Computed values

formula	case	functional	remark	maximum harmonic vibrational wavenumber of H [cm-1]	q_Bader(H) [e]
hydrogen interstitial in melt-quenched amorphous InGaZnO₄ (3 K/ps)	two H–Zn bonds (1.65 Å, 1.82 Å), first O neighbour of H at 2.73 Å, defect in the -1 charge state	r²SCAN	a learned potential made the glass; this method's wavenumbers just missed their lab check	1446	-0.43